compound	space group	system	theory	remark	result
Y3ScO6	R-3	Cl on O's site, site 18f at 0.03 0.21 0.4	r2SCAN with HSE06 band edges	-	number of unpaired electrons in the +1 charge state 0.00; number of unpaired electrons in the 0 charge state 1; number of unpaired electrons in the -1 charge state 0.00
Sr2MgAs2	Cmc21	Fe on Mg's site	r2SCAN+rVV10 with HSE06 band edges	-	number of unpaired electrons in the +1 charge state 5; number of unpaired electrons in the 0 charge state 4; number of unpaired electrons in the -1 charge state 3
tetragonal SrWO4	-	O vacancy	r2SCAN with HSE06 band edges	further charges may be stable	number of unpaired electrons in the +2 charge state 0.00; number of unpaired electrons in the +1 charge state 1; number of unpaired electrons in the 0 charge state 0.00
Mg2SiO4	P-3m1	Li on Mg's site, site 3f at 0.5 0 0.5	r2SCAN with HSE06 band edges	further charges may be stable	number of unpaired electrons in the 0 charge state 1; number of unpaired electrons in the -1 charge state 0.00
Zn2SiO4-III	-	Eu on the Zn site	r2SCAN with HSE06 band edges	-	number of unpaired electrons in the +1 charge state 6; number of unpaired electrons in the 0 charge state 7
tetragonal Sr2MgWO6	-	Sr vacancy	r2SCAN with HSE06 band edges	further charges may be stable	number of unpaired electrons in the +2 charge state 0.00; number of unpaired electrons in the -1 charge state 1; number of unpaired electrons in the -2 charge state 0.00
Cu3PS4	Pmn21	Zn on Cu's site, site 2a at 0 0.15 0	r2SCAN with HSE06 band edges	-	number of unpaired electrons in the +1 charge state 0.00; number of unpaired electrons in the 0 charge state 1; number of unpaired electrons in the -1 charge state 0.00
BaLa2ZnS5	#140	N on the S site, site 16l at 0.15 0.65 0.36	r2SCAN with HSE06 band edges	-	number of unpaired electrons in the +2 charge state 1; number of unpaired electrons in the +1 charge state 0.00; number of unpaired electrons in the -1 charge state 0.00
Ba(N3)2	#11	Ba vacancy	r2SCAN with HSE06 band edges	further charges may be stable	number of unpaired electrons in the 0 charge state 0.00; number of unpaired electrons in the -1 charge state 1; number of unpaired electrons in the -2 charge state 0.00
PdSe2O5	#15	F on the O site, site 8f at 0.13 0.23 0.13	r2SCAN+rVV10 with HSE06 band edges	-	number of unpaired electrons in the +1 charge state 0.00; number of unpaired electrons in the 0 charge state 1; number of unpaired electrons in the -1 charge state 0.00
Fr3Lu(PO4)2	#164	Hf on the Lu site	r2SCAN with HSE06 band edges	further charges may be stable	number of unpaired electrons in the +1 charge state 0.00; number of unpaired electrons in the 0 charge state 1
AgBi3O2(PO4)2	#1	Bi-on-Ag antisite	r2SCAN with HSE06 band edges	further charges may be stable	number of unpaired electrons in the +2 charge state 0.00; number of unpaired electrons in the +1 charge state 1